Computed values

compound & space group & case & method & result & expt. \\
\hline
Lu$_3$S$_3$I$_2$Br & Pmmn & - & PBE & mass per unit volume 4.87 g/cm^3; E$_{compound}$ − E$_{competing}$ phases -1 meV atom⁻¹; E$_{coh}$ 4.69 eV per atom & - \\
Zn$_2$AlCr$_3$Te$_8$ & R$\bar{3}$m & - & r2SCAN & mass per unit volume 5.92 g/cm^3; E$_{compound}$ − E$_{competing}$ phases 16 meV atom⁻¹; E$_{coh}$ 3.01 eV per atom & - \\
Na$_5$MgSiAs & P$\bar{3}$m1 & - & PBE & mass per unit volume 2.05 g/cm^3; E$_{coh}$ 2.02 eV per atom; DOS at E$_F$ 0.00 per eV per atom & - \\
IrAlSi & C2/m & - & r2SCAN & mass per unit volume 9.19 g/cm^3; E$_{coh}$ 5.63 eV per atom; DOS at E$_F$ 0.322 per eV per atom & - \\
rubidium germanium bromide (RbGeBr$_3$) & Pna2$_1$ & - & r2SCAN & mass per unit volume 3.69 g/cm^3; E$_{compound}$ − E$_{competing}$ phases -12 meV atom⁻¹; E$_{coh}$ 2.92 eV per atom & - \\
chromium sesquisulfide (Cr$_2$S$_3$) & Pbcn & - & r2SCAN & mass per unit volume 4.00 g/cm^3; E$_{compound}$ − E$_{competing}$ phases 45 meV atom⁻¹; E$_{coh}$ 4.17 eV per atom & Cr2S3 (phase not stated): cohesive energy 4.05 eV per atom (heats of formation); Cr2S3 (rhombohedral, R-3): density 3.92 g/cm³ (theoretical density) \\
La$_2$Fe$_5$Ni$_{12}$ & P6$_3$/mmc & - & r2SCAN & mass per unit volume 8.32 g/cm^3; E$_{compound}$ − E$_{competing}$ phases 48 meV atom⁻¹; E$_{coh}$ 4.71 eV per atom; DOS at E$_F$ 0.72 per eV per atom & - \\
strontium nickelate (SrNiO$_3$) & P6$_3$22 & spin polarization neglected & r2SCAN & mass per unit volume 4.70 g/cm^3; E$_{coh}$ 4.88 eV per atom & - \\
CaPb$_3$Se$_4$ & Pm$\bar{3}$m & - & r²SCAN+rVV10 & mass per unit volume 7.16 g/cm^3; E$_{compound}$ − E$_{competing}$ phases 10 meV atom⁻¹; E$_{coh}$ 3.85 eV per atom & - \\
LiFe$_6$Ge$_6$ & P6/mmm & - & r2SCAN & mass per unit volume 7.31 g/cm^3; E$_{compound}$ − E$_{competing}$ phases -1 meV atom⁻¹; E$_{coh}$ 4.16 eV per atom; DOS at E$_F$ 0.38 per eV per atom & density 7.21 g/cm³ (hexagonal, directly measured, not X-ray density) \\
ScRu$_2$B$_2$ & I4/mmm & - & r2SCAN & mass per unit volume 6.64 g/cm^3; E$_{compound}$ − E$_{competing}$ phases 233 meV atom⁻¹; E$_{coh}$ 6.28 eV per atom; DOS at E$_F$ 0.35 per eV per atom & - \\
Cs$_2$PdC$_2$ & P$\bar{3}$m1 & - & r2SCAN & mass per unit volume 4.46 g/cm^3; E$_{compound}$ − E$_{competing}$ phases -18 meV atom⁻¹; E$_{coh}$ 4.19 eV per atom & - \\